| Compound | Space group | System | Theory | Remark | Result |
|---|---|---|---|---|---|
| isolated Fe atom on a suspended pristine GaS monolayer | - | - | RPBE on r2SCAN+rVV10 geometries | the same calculation in r2SCAN+rVV10 missed its lab check | depth of the deepest binding site below the free-atom energy (positive if bound) 2.29 eV; saddle-point energy for permeation relative to the free atom -0.28 eV |
| magnesium aluminium oxide spinel | - | Fe_Mg, best-case growth conditions for incorporation, μ_Fe = 0 eV and μ_Mg = -3.35 eV with the elemental standard states as zero | r2SCAN with HSE06 band edges | not checked against measurements | E_f(q = +2, EF = E_VBM) -3.92 eV; E_f(q = +1, EF = E_VBM) -3.52 eV; E_f(q = 0, EF = E_VBM) 0.27 eV; E_f(q = -1, EF = E_VBM) 6.99 eV; defect formation enthalpy with the Fermi energy at midgap 0.08 eV |
| cubic strontium titanium trioxide | - | P_i, μi = μi(pure element) for every species | r2SCAN with HSE06 band edges | a lower state may be missing; an unsure finite-size correction; not checked against measurements | defect formation enthalpy with the Fermi energy at midgap -0.70 eV; thermodynamically stable charge state at EF = E_VBM + Eg/2 5 e |
| WSi2 | I4/mmm | interstitial B, most stable site, B next to 4 Si and 4 W, B taken from α-rhombohedral B | RPBE on rescaled r2SCAN geometries | not checked against measurements | heat of solution without zero-point correction 2.72 eV |
| gas-phase dissociative electron attachment e⁻ + Rh(hfac)(C2H4)2 → Rh(C2H4)2⁻ + hfac | - | hfac: hexafluoroacetylacetonato | PBE0-D3(BJ)//ωB97X-D3(BJ) | not checked against measurements | 0 K thermochemical threshold energy 3.02 eV |
| adsorption of H2O on fluorinated wurtzite ZnO(0001) carrying 5.6 bridging F per square nanometre | - | adsorbed without dissociation, 0.92/nm² | rev-vdW-DF2//r2SCAN+rVV10 | not checked against measurements; the slab has an unscreened polarization field; a bond of the surface opens | adsorption energy E_ads (negative = exothermic) -1.00 eV |
| surface reaction C2H5_ads → C2H4_ads + H_ads on CoSi2(110), Co/Si termination | - | - | rev-vdW-DF2 | this method missed its lab check; the barrier may be too low, as DFT didn't follow the whole path | transition-state energy relative to the adsorbed reactant 0.71 eV |
| defect complex V_O + 2 H near the heterointerface of an amorphous Al2O3 film on amorphous InGaZn4O7 | - | 0.2 angstroms inside the Al2O3 (amorphous) from interface 1 | HSE | one site in one model; a nearby site is lower; a lower state of another sort isn't counted; a lower structure may be missing; its depth differs with its charge; not checked against measurements | binding energy (positive if bound) relative to 2 separate atoms of interstitial H 6.9 Å into the amorphous InGaZn4O7, Fermi level at the CBM of amorphous InGaZn4O7 -0.33 eV |
| 4H-carborundum | - | H_i–Cl_C, 4H polytype, charge -1, spin 1/2, on the hexagonal site of C, about C1 symmetry, nucleus: Cl with 3 Si at 2.15 to 2.47 Å, part of the defect, 2.47 Å from the atom with the most spin | DD-PBE0 on HSE06 geometries | the isotropic part lacks core polarization | Fermi contact term for ³⁵Cl 17.3 MHz; axial part b of the chlorine-35 hyperfine interaction (where A∥ = a + 2b) 2.70 MHz |
| free-standing (011) slab of polar orthorhombic (Pca21) Hf0.5Zr0.5O2 with 8 cation layers | - | polar axis c, Hf and Zr in alternate planes, with 1 × (O replaced by NH) on each face per 37 Å² cell, faces named by its polarization as cut | HSE06 on r2SCAN+rVV10 geometries | not checked against measurements; the film left that phase as it relaxed, and what it became depends on the search; sensitive to the arrangement of H; the k-mesh can miss a band edge | IE (positive polar face) 5.99 eV; IE of the P⁻ face 6.01 eV; EA (positive polar face) 1.28 eV; electron affinity of the negative polar surface 1.31 eV; theoretical band gap (counting any surface states) 4.71 eV |
| non-crystalline In-Zn oxide of metal composition In:Zn = 1:1 | - | O atom (bonded to 1 In and 2 Zn; 3.86 Å from the defect) at interstitial H (charge -1; as H on metal; nearest metals Zn at 1.7 Å, Zn at 1.8 Å, In at 2.2 Å, Zn at 3.3 Å and Zn at 3.3 Å) | r²SCAN | not checked against measurements; a learned potential made the glass; usually not the lowest form at this charge; includes a lasting rearrangement of the glass; without the cell's charged background, about 0.2 eV higher per unit of positive charge; with the core hole its sign may differ | initial-state oxygen 1s core-electron binding energy minus its mean value in the film without defects -0.29 eV; defect-induced initial-state shift in the O 1s binding energy of the same atom -0.12 eV |
| gas-phase dissociative electron attachment e⁻ + LaCl3(OMe2) → LaCl2(OMe2) + Cl⁻ | - | - | B2GP-PLYP-D3(BJ)//ωB97X-D3(BJ) | not checked against measurements | 0 K thermochemical threshold energy 2.08 eV |